First-principles data

Al3GaZn4Y2 (space group P-4m2, tetragonal), neutral gallium-on-aluminum antisite defect (4-fold site), simulation box of 30 atoms by r²SCAN+SOC -> DOS near EF (about ±0.4 eV) 0.259 states/eV per atom
Mo2WSe4Te2, 2D slab by r2SCAN meta-GGA (remark: doubtful) -> electron affinity χ 4.2 eV
Al3CoRu2 (space group P4/nmm, tetragonal), (100) slab, 8.3 Å thick film by DFT (PBEsol) -> E_vac − EF 4.8 eV
InAl3As2Sb2 (space group R3m), (11-20) surface, 10.6 Å film by r2SCAN meta-GGA -> E_surf 0.6 J/m²
GaLiK2As2 (space group Cmce, orthorhombic), zinc substitutional on gallium, 1/4 substitution by PET-OMat-S (machine-learned potential) -> energy of substitution 0.5 eV
Zn6SSe5 (space group Pmm2, orthorhombic), neutral selenium-site vacancy (site 3 of 3), relative to the pure elements, supercell of 24 atoms by r2SCAN meta-GGA -> formation energy E_f 4.0 eV
Pt5Ge2 (space group C2/c) by HISS -> theoretical band-gap energy 0.0 eV
AuIrCa (space group Imma, orthorhombic) by HSE06 hybrid DFT -> atomic volume 19 Å³ per atom
FeBaTeO6 (space group P312, trigonal), (11-20) slab, 10.2 Å thick film by HSE06 hybrid DFT -> net spin moment 0.4 Bohr magnetons per atom
CrB-type ScSi, tungsten substitutional on scandium, 1/14 substitution by MS-PBEl (remark: doubtful: it includes the strain energy of another functional's geometry) -> energy of substitution 2.3 eV
Sr5InGe2 (space group Fmmm), neutral In vacancy, 32-atom cell, from the pure elements by r2SCAN meta-GGA -> formation energy E_f 1.3 eV
ZnSr2Ba (space group P4mm, tetragonal) by vdW-DF-cx -> theoretical band-gap energy 0.0 eV
NiPt2 (space group I4/mmm, tetragonal), (001) slab, 22.0 Å thick film by HSEsol -> net spin moment 0.6 Bohr magnetons per atom
Ba3NiO4 (space group R-3c), S substituting for O (next to 6 Ba), 1 in 16 by DFT (PBEsol) -> net spin magnetisation per cell 8 μ_B, maximum local spin moment 1.245 μ_B
Mg14AlSn (space group P312), neutral Mg vacancy (next to 1 Al, 10 Mg and 1 Sn), 48-atom cell, from the pure elements by LAK (remark: doubtful: it includes the strain energy of another functional's geometry) -> formation energy E_f 0.7 eV
PbSn2Nb2TiZr3 (space group Amm2, orthorhombic) by DFT-LDA -> DOS near EF (about ±0.4 eV) 0.955 states/eV per atom
Ga2PdY2 (space group C2/m, monoclinic), (010) slab, 6.4 Å thick film by r2SCAN meta-GGA -> E_surf 1.5 J/m²
SnTiZrS6 (space group P3m1, trigonal), neutral interstitial hydrogen atom, simulation box of 36 atoms by BEEF-vdW (remark: doubtful: the moment doesn't fit the electron count, so bands are partly filled on this k-mesh) -> net spin magnetisation per cell 0.557 μ_B, maximum local spin moment 0.082 μ_B
In2Pt2Sr (space group C2/m, monoclinic), (110) slab, 12.1 Å thick film by BLYP -> E_vac − EF 3.8 eV
Fe2SrP4 (space group I4/mmm, tetragonal), neutral strontium-site vacancy, simulation box of 28 atoms by HSE03 -> DOS near EF (about ±0.4 eV) 0.431 states/eV per atom
USbTe (space group P4/nmm, tetragonal), (100) slab, 8.5 Å thick film by DFT (PBEsol) -> mean nearest-neighbour distance 3.033 Å, geometric slab thickness excluding atomic radii 6.709 Å, shortest interatomic distance 2.995 Å
AgPd14Rh (space group Amm2, orthorhombic), neutral rhodium-on-palladium antisite defect (site 3 of 7), simulation box of 48 atoms by r2SCAN meta-GGA (remark: doubtful) -> DOS near EF (about ±0.4 eV) 1.240 states/eV per atom, DOS spin polarization near EF -36.40 %, net spin magnetisation per cell 21.55 μ_B, maximum local spin moment 1.439 μ_B
Mo17NbC9 (space group Cm, monoclinic) by HSE06 hybrid DFT -> DOS near EF (about ±0.4 eV) 0.490 states/eV per atom
BaGeOsO6 (space group P312, trigonal) by r2SCAN meta-GGA -> a 5.164 Å, lattice parameter c 5.622 Å